Computed values

Calculations on CdZr5P4 in P-3m1, No. 164 with r²SCAN yield a ΔEf of -1.21 eV/atom. Calculations on RhBa2Ge in Amm2, No. 38 with r²SCAN yield a magnetic moment of 0.00 μ_B/atom. Calculations on LiCm2HO3 in Immm, No. 71 with r²SCAN yield a calculated band gap of 2.43 eV. With r²SCAN, we obtain for Cu2CoAlO4 in P-3m1 a calculated band gap of 1.37 eV. Calculations on Pb4Sr4TeBr14 in Imm2, No. 44 with HSE06 with spin-orbit coupling yield a HSE06 band-gap energy (SOC included) of 2.27 eV, a VBM spin splitting (HSE06) of 165 meV, a Rashba parameter at the valence band maximum (HSE06) of 0.99 eV Å, a uniaxial share of the spin texture around the valence band maximum, calculated with HSE06 of 100 %, a HSE06 overall share of valence-band-edge spins along a single axis of 100 % and a CBM spin splitting (HSE06) of 72 meV. With r²SCAN, we obtain for Y2OS2 in P21/c a mass density of 4.43 g/cm3, an energy relative to the most stable decomposition products of 11 meV atom⁻¹ and a cohesive energy (E_coh) of 6.35 eV/atom. With r²SCAN, we obtain for TlCdYCa in F-43m, No. 216 a cell volume per atom of 27.1 Å³ per atom. Calculations on SnBa2Si2O8 in P4bm, No. 100 with r²SCAN yield a cell volume per atom of 15.0 Å³ per atom. With r²SCAN, we obtain for CuCsSeO3 in P21/m, No. 11 a mass density of 4.50 g/cm3, an energy relative to the most stable decomposition products of 50 meV atom⁻¹ and a cohesive energy (E_coh) of 3.73 eV/atom. Calculations on RbNaHfF6 in Pna21 with r²SCAN yield a cell volume per atom of 17.0 Å³ per atom. Calculations on BiLiCs2Br6 in Fm-3m, No. 225 with r²SCAN+rVV10 yield a mass density of 4.70 g/cm3, an energy relative to the most stable decomposition products of 1 meV atom⁻¹ and a cohesive energy (E_coh) of 3.02 eV/atom. Calculations on D019 MoRh3 in P63/mmc with GGA-PBEsol yield an ω_log of 22.2 meV, a London penetration depth λL in the clean limit of 48 nm, a superconducting coherence length in the clean limit of 622 nm and a twice the first moment of the Eliashberg function α²F(ω) of 231 meV².